Calculated properties

DFT (r2SCAN) run on rhombohedral IrCo3Ti2 (space group R-3m), under +3.38% shear between [11-20] and [0001] finished: nearest-neighbor distance averaged over all atoms = 2.478 angstrom, shortest bond length from Ti to its first coordination sphere = 2.717 angstrom, longest Ti–X distance (X = first-shell neighbor) = 2.948 angstrom
r2SCAN+rVV10 run on orthorhombic SnPSe (space group Pnna), (001) biaxial strain, ε_∥ = -3%, ε_⊥ = 0 finished: nearest-neighbor distance averaged over all atoms = 2.410 angstrom, shortest bond length from Sn to its first coordination sphere = 2.518 angstrom, longest Sn–X distance (X = first-shell neighbor) = 2.559 angstrom